Q: What does DFT-r2SCAN give for LiO2 [Cccm]?
A: The magnetic moment is 0.00 μB/atom.

Task: estimate the DFT-r2SCAN result for ZnNbF₆ [P6₃/mmc, #194].
Answer: magnetic moment 0.00 μB/atom

Q: What does DFT-r2SCAN give for InGaO₂ [Pbca, #61]?
A: The magnetic moment is 0.00 μB/atom.

Task: estimate the DFT-r2SCAN result for alpha-Ca₂SiO₄ [P-3m1, #164].
Answer: magnetic moment 0.00 μB/atom

Task: estimate the DFT-r2SCAN result for RbNaCoMnSe₃ [P2₁/c, #14] (remark: the magnetic order is undecided).
Answer: magnetic moment 0.29 μB/atom

Task: estimate the r²SCAN+U result for Fe₁₁O₁₆ [Cm, #8] (remark: the magnetic order is undecided).
Answer: magnetic moment 0.96 μB/atom

Task: estimate the DFT-PBEsol result for MgNi₆Ga [P4/mmm, #123].
Answer: magnetic moment 0.25 μB/atom

Task: estimate the r²SCAN+U+rVV10 result for BiNi₂AlO₆ [Pca2₁, #29].
Answer: magnetic moment 0.20 μB/atom

Q: What does DFT-r2SCAN give for Fe3Ir4B [P63/mmc]?
A: The magnetic moment is 0.43 μB/atom.

Task: estimate the DFT-r2SCAN result for Fe9BeAl17 [P4/mmm].
Answer: magnetic moment 0.01 μB/atom

Task: estimate the DFT-r2SCAN result for LaFe5P3 [P4mm].
Answer: magnetic moment 0.80 μB/atom

Task: estimate the DFT-r2SCAN result for MnTiO₃ [R3c, #161].
Answer: magnetic moment 0.00 μB/atom